Simulation summary

A sheet of BiSb3Se3Te3 (+3% uniaxial strain in its plane, at right angles to a shortest lattice vector, other dimensions held) was studied in r²SCAN (remark: doubtful), where its electron affinity equals 4.82 eV.